DFT results

## ordered Sc₀.₅In₀.₂₅Al₀.₂₅N (Cmmm, No. 65), -3% isotropic strain within the (100) plane
r2SCAN0 results
calculated direct band gap: 2.847 eV

## ordered Mg₀.₂₅Hg₀.₂₅Zn₀.₅S (P3m1, No. 156)
ωB97X results
calculated direct band gap: 6.611 eV

## Cu3PS4 (Pmn21)
B3PW91 results
calculated direct band gap: 2.705 eV

## lithium zinc thiophosphate (I-4, No. 82)
DFT-HSE06 results
calculated direct band gap: 4.349 eV